DFT results

Crystal	Case	Method	Remark	Bare-substrate work function [eV]
bare (111)-oriented copper surface	ordered monolayer of the thiol C8H18S (R-SH → RS* + ½ H2, R = octyl), 4.55 molecules per nm², 1 per cell	r2SCAN+rVV10 on rev-vdW-DF2 geometries	not checked against measurements	4.94
bare (110)-oriented molybdenum surface	ordered monolayer of the thiol C11H22S (R-SH → RS* + ½ H2, R = undec-10-enyl), 4.09 molecules per nm², 2 per cell	optB88-vdW on rev-vdW-DF2 geometries	not checked against measurements; noisy by about 0.05 eV	4.86
bare Au(111)	ordered monolayer of the thiol C7H8S (R-SH → RS* + ½ H2, R = benzyl), 3.92 molecules per nm², 2 per cell	BEEF-vdW on rev-vdW-DF2 geometries	not checked against measurements; without the herringbone reconstruction	5.39
bare (111)-oriented iridium surface	ordered monolayer of the thiol C4H10S (R-SH → RS* + ½ H2, R = butyl), 5.24 molecules per nm², 1 per cell	rev-vdW-DF2	not checked against measurements	5.79
bare (110)-oriented tungsten surface	ordered monolayer of the alcohol C8H18O (R-OH → RO* + ½ H2, R = octyl), 4.72 molecules per nm², 1 per cell	optB88-vdW on rev-vdW-DF2 geometries	not checked against measurements; noisy by about 0.05 eV	5.07
bare Co(0001)	ordered monolayer of the thiol C2H6S (R-SH → RS* + ½ H2, R = ethyl), 4.76 molecules per nm², 1 per cell	optB88-vdW on rev-vdW-DF2 geometries	not checked against measurements; noisy by about 0.05 eV	5.24
bare (0001)-oriented ruthenium surface	ordered monolayer of the phosphonic acid C12H24F3O3P (R-PO(OH)2 → RPO3H* + ½ H2, R = 12,12,12-trifluorododecyl), 4.54 molecules per nm², 2 per cell	optB88-vdW on rev-vdW-DF2 geometries	not checked against measurements; noisy by about 0.05 eV	5.32
bare (111)-oriented silver surface	ordered monolayer of the thiol C2H6S (R-SH → RS* + ½ H2, R = ethyl), 3.97 molecules per nm², 2 per cell	optB88-vdW on rev-vdW-DF2 geometries	not checked against measurements; noisy by about 0.05 eV	4.81
bare TiN(100)	ordered monolayer of the carboxylic acid C5H10O2 (R-COOH → RCOO* + ½ H2, R = butyl), 3.74 molecules per nm², 1 per cell	optB88-vdW on rev-vdW-DF2 geometries	not checked against measurements; noisy by about 0.05 eV	3.20
bare Ta(110)	ordered monolayer of the phosphonic acid C10H6F17O3P (R-PO(OH)2 → RPO3H* + ½ H2, R = 1H,1H,2H,2H-perfluorodecyl), 2.61 molecules per nm², 1 per cell	optB88-vdW on rev-vdW-DF2 geometries	not checked against measurements; noisy by about 0.05 eV	4.99